Calculated properties

CsZnSb (R3m, #160) was studied in DFT-HSE06 (remark: doubtful: it includes the strain energy of another functional's geometry), where its formation energy per atom equals -0.41 eV/atom.
Ti₂NbAl₃ (Cmmm, #65) was studied in DFT-r2SCAN, where its formation energy per atom equals -0.44 eV/atom.
SrCa3Te2S2 (Cmmm) (+1.5% biaxial strain in the (001) plane) was studied in DFT-PBEsol, where its lowest zone-center optical phonon frequency (negative if imaginary) equals -54.94 cm-1, its average ε∞ equals 5.913 and its orientationally averaged refractive index in the long-wavelength limit equals 2.432.
L12 PtPd₃ (Pm3̄m, #221) was studied in DFT-r2SCAN, where its DOS near EF (about ±0.2 eV) equals 1.794 states/eV per atom.
Ca₄GaSn (P4/mmm, #123) was studied in DFT-r2SCAN, where its mean atomic volume equals 34.5 Å³ per atom.
Within DFT-r2SCAN, AlB₂N₃ (P4̄m2, #115) is found to have a mean atomic volume of 7.3 Å³ per atom.
Within DFT-r2SCAN, Zr₂AgIn (Cmmm, #65) (in the Zr₂ZnIn lattice) is found to have a DOS near EF (about ±0.2 eV) of 0.930 states/eV per atom, a mean Fermi velocity ⟨vF⟩ of 4.067 10⁵ m/s, a directionally averaged bare plasma frequency of 4.921 eV and a direction-averaged resistivity scaling figure of merit (ρ0λ) of 9.637 10⁻¹⁶ Ω m².
Ir₂InCd (P4/mmm, #123) was studied in WC, where its DOS near EF (about ±0.2 eV) equals 0.292 states/eV per atom and its mean Fermi velocity ⟨vF⟩ equals 7.915 10⁵ m/s.
Ba2CdIn (Fm-3m) was studied in DFT-HSE06 (remark: without LO-TO splitting), where its maximum zone-center phonon frequency (no LO-TO splitting) equals 88 cm-1.
InGaPSb (Pmm2, #25) was studied in DFT-HSE06 (remark: without LO-TO splitting), where its maximum zone-center phonon frequency (no LO-TO splitting) equals 323 cm-1.
LaPd2Ga3 (P6/mmm) was studied in DFT-PBEsol, where its formation energy per atom equals -0.79 eV/atom.
ScGaN₂ (Pmc2₁, #26) was studied in DFT (LDA), where its mean atomic volume equals 12.4 Å³ per atom.
Within DFT-r2SCAN, GeZrSnO₆ (Cm, #8) is found to have an average distance from Zr to its 6 nearest neighbors of 2.087 Å and an average distance from Sn to its 6 nearest neighbors of 2.066 Å.
In3GaN2As2 (Cm) (-0.5% biaxial strain in the (010) plane) was studied in GAM (remark: without LO-TO splitting), where its maximum zone-center phonon frequency (no LO-TO splitting) equals 473 cm-1.
Within DFT-r2SCAN, Ca6S5 (C2/m) (remark: doubtful) is found to have a CBM effective mass of 0.61 m_e.
COS (R3m) was studied in LDA+SOC, where its theoretical minimum direct band gap equals 4.899 eV.
BaSrS₂O₈ (R3̄, #148) (5 GPa) was studied in PBEsol0+SOC, where its mean atomic volume equals 13.1 Å³ per atom.
Mg₂SSe (P3m1, #156) was studied in DFT (LDA), where its mean atomic volume equals 23.5 Å³ per atom.
Within r2SCAN0, Fr₂Au₆Se₃S (Cm, #8) is found to have a theoretical band gap of 3.34 eV.
Within DFT-PBEsol, ilmenite-type NaNbO3 (R-3) (+2% biaxial strain in the (0001) plane, other dimensions held) (remark: without LO-TO splitting) is found to have a maximum zone-center phonon frequency (no LO-TO splitting) of 759 cm-1.
Within r2SCAN-L, GaAl3N4 (Amm2) (+1% uniaxial strain along [100]) is found to have an E_strain of 1.039 meV/atom and a uniaxial stress (+ tensile, − compressive) of 3.135 GPa.
MgGeP₂ (P4̄m2, #115) (under uniaxial strain of -1.5% in the [100] direction, other dimensions fixed) was studied in DFT-PBEsol, where its E_strain equals 2.011 meV/atom and its uniaxial stress (+ tensile, − compressive) equals -1.976 GPa.
Within r2SCAN+rVV10, beta-cristobalite SiO₂ (I4̄2d, #122) (uniaxial strain ε = -1% along [110]) is found to have a theoretical band gap of 6.59 eV. In the lab, unstrained SiO2 (quartz, P3121) shows a band gap of 9.3 eV (single crystal, 298 K, indirect).
Within DFT-r2SCAN, Nb₂WC₂ (R3m, #160) is found to have a theoretical band gap of 0.00 eV.